MgSnSb2 (I-42d) / r2SCAN / harmonic mean of the directional hole effective masses: 0.148 m_0
La4Se3S3 (P-1), 2 + 2 superlattice / r2SCAN / harmonic mean of the directional hole effective masses: 0.875 m_0 / median optical transition energy E_med: 5.431 eV
YLuBi2O8 (P-1), 2 + 2 superlattice / PBEsol / harmonic mean of the directional hole effective masses: 2.688 m_0 / VRH shear modulus G: 57.81 GPa / Hill-averaged Young's modulus: 152.4 GPa / Poisson's ratio (Hill): 0.318 / longitudinal wave velocity of the polycrystalline aggregate: 4.981 km s⁻¹ / transverse acoustic velocity vT in polycrystalline form: 2.573 km s⁻¹
BaSrMg2O8 (C2), 2 + 2 superlattice / PBEsol / harmonic mean of the directional hole effective masses: 2.302 m_0
ordered Sn₀.₅Ge₀.₅S₀.₂₅Se₀.₇₅ (Pm, monoclinic), (2+2) SL / rev-vdW-DF2 / harmonic mean of the directional hole effective masses: 0.314 m_0
chalcopyrite-type CuPN₂ / LDA / harmonic mean of the directional hole effective masses: 1.663 m_0
Sn₂CaS₃ (P3̄m1, trigonal) / mBJ / harmonic mean of the directional hole effective masses: 0.243 m_0
FrKAgAuTe2 (P-3m1), 2 + 2 superlattice / HSE06 (remark: doubtful: the gap is so narrow that the bands may be inverted) / harmonic mean of the directional hole effective masses: 0.046 m_0
HgMgCd₄Se₄Te₂ (Pmm2, orthorhombic), (1+1) SL / HSE06 / harmonic mean of the directional hole effective masses: 0.315 m_0
ordered Sr₀.₅Ca₀.₅AgP (P3̄m1, trigonal) / TASK / harmonic mean of the directional hole effective masses: 0.147 m_0
InAuHf (F4̄3m, cubic) / PBEsol / harmonic mean of the directional hole effective masses: 0.537 m_0 / VRH shear modulus G: 58.39 GPa / Hill-averaged Young's modulus: 152.0 GPa / elastic constant C11: 187.8 GPa / elastic constant C12: 97.44 GPa / elastic constant C44: 69.32 GPa
ordered Cs₀.₅K₀.₅NbN₂ (F4̄3m, cubic) / r2SCAN (remark: doubtful) / harmonic mean of the directional hole effective masses: 0.510 m_0
ordered BaAl₀.₅Ga₀.₅SnH (P3m1, trigonal), (2+2) SL / PBEsol / harmonic mean of the directional hole effective masses: 0.343 m_0
ordered Cs₀.₅Rb₀.₅CuS₀.₅Se₀.₅ (Cm, monoclinic), (2+2) SL / PBEsol (remark: doubtful) / harmonic mean of the directional hole effective masses: 0.510 m_0
ordered CaZn₀.₅Cd₀.₅P (Cm, monoclinic), (1+1) SL / PBEsol (remark: doubtful) / harmonic mean of the directional hole effective masses: 0.805 m_0
SrY2Se4 (P2/m) / MS2 / harmonic mean of the directional hole effective masses: 0.585 m_0
BaRbP (F4̄3m, cubic) / HSE06 / harmonic mean of the directional hole effective masses: 1.187 m_0
Ba2Mg2BiSbH2 (P4mm), 1 + 1 superlattice / SOGGA / harmonic mean of the directional hole effective masses: 0.286 m_0
InScAg₂S₄ (I4̄, tetragonal), (1+1) SL / PBEsol / harmonic mean of the directional hole effective masses: 1.997 m_0
GeSeS (Pc), 1 + 1 superlattice / rev-vdW-DF2 / harmonic mean of the directional hole effective masses: 0.482 m_0
ordered IrSnSe₀.₅S₀.₅ (Pc, monoclinic), (2+2) SL / HSE06 (remark: doubtful) / harmonic mean of the directional hole effective masses: 0.350 m_0
CsAuTe (Cmcm) / r2SCAN / harmonic mean of the directional hole effective masses: 0.684 m_0
ordered GeIn₀.₅Ga₀.₅BiSe (P3m1, trigonal), (1+1) SL / r2SCAN+D3(BJ) / harmonic mean of the directional hole effective masses: 0.254 m_0
PNBrCl (Cm, monoclinic), (2+2) SL / GLLB-SC / harmonic mean of the directional hole effective masses: 3.523 m_0